Calculated properties

Sr$_6$As$_3$O$_2$ [I4/mmm, #139] by r²SCAN+rVV10 → shortest Sr–O bond length 2.39 Å, shortest Sr–As bond length 3.18 Å
MnFe$_2$(PO$_4$)$_2$·2H$_2$O [P-1, #2] by r²SCAN+U → Curie–Weiss temperature -1.5 K
CsRb$_2$PuBr$_5$ [Immm, #71] by r²SCAN+rVV10 → magnetic moment on the plutonium atom 5.39 Bohr magnetons
La$_3$Al$_3$Si$_2$ [Cmcm, #63] by r²SCAN → reflectance at 450 nm 45 %, reflectance at 550 nm 48 %, reflectance at 633 nm 50 %, reflectance at 650 nm 51 %
Sr$_3$ZnGe$_3$ [C2/m, #12] by r²SCAN → plasma frequency ω$_p$ 1.19 eV, rms Fermi velocity ⟨v_F²⟩^(1/2) 3.15 ×10⁵ m/s, λ × ρ$_0$ 119 ×10⁻¹⁶ Ω m², lowest plasma frequency ω$_p$ 0.91 eV, largest principal plasma frequency 1.38 eV, ρ$_{0λ}$ along the best axis 91.5 ×10⁻¹⁶ Ω m²
Sr$_3$Pd$_4$Zn$_4$ [Immm, #71] by r²SCAN → C$_{abs}$/V of a small sphere in water (400–700 nm) 29 μm²/μm³, C$_{abs}$/V of a small sphere in water (700–1350 nm) 6.4 μm²/μm³
VNiPd [Pmmn, #59] by r²SCAN → net magnetization 0.00 μB/atom
TiIr$_3$Ga$_2$ [P4/mmm, #123] by r²SCAN → imaginary part of the dielectric constant due to interband transitions at 3 eV 17, imaginary part of the dielectric constant due to interband transitions at 5 eV 11
HoCrO4Br [C2/m] by r²SCAN (remark: 4f levels left out) → E$_{hull}$ 7 meV/atom, density 5.26 g/cm³
VW$_3$Cr$_4$ [P4/mmm, #123] by r²SCAN → electric field gradient V$_{zz}$ at V -0.76 ×10²¹ V/m², (V$_{xx}$ − V$_{yy}$)/V$_{zz}$ at the V site 0.00, magnitude of the V quadrupole coupling constant 0.962 MHz, max. NQR freq. (V) 0.206 MHz
La$_3$P$_2$Se [P-3m1, #164] by r²SCAN+rVV10 → imaginary part of the dielectric constant due to interband transitions at 0.5 eV 27, imaginary part of the dielectric constant due to interband transitions at 0.75 eV 4.2, imaginary part of the dielectric constant due to interband transitions at 1 eV 1.3, imaginary part of the dielectric constant due to interband transitions at 1.25 eV 0.58, imaginary part of the dielectric constant due to interband transitions at 1.5 eV 0.31, imaginary part of the dielectric constant due to interband transitions at 2 eV 2.3
BiMg2O2(PO4) [Cmcm] by HSE → computed E$_{gap}$ 5.08 eV
AgWO$_4$ [P2/c, #13] by r²SCAN → mean Ag spin moment together with the spin it induces in its surroundings 0.90 Bohr magnetons
C28H18Br4CuF2N2O2 [C2] by r²SCAN+rVV10 → magnitude of the Cu quadrupole coupling constant 42.7 MHz, max. NQR freq. (Cu) 23.6 MHz, electric field gradient V$_{zz}$ at O 12.1 ×10²¹ V/m², (V$_{xx}$ − V$_{yy}$)/V$_{zz}$ at the O site 0.60, magnitude of the O quadrupole coupling constant 7.50 MHz, max. NQR freq. (O) 2.12 MHz
Au$_8$In$_2$Al$_3$ [Cmmm, #65] by r²SCAN → formation energy -0.24 eV per atom
C16H12BrMnN2O3S [P-1] by r²SCAN+rVV10 → atomic volume 11.5 Å^3/atom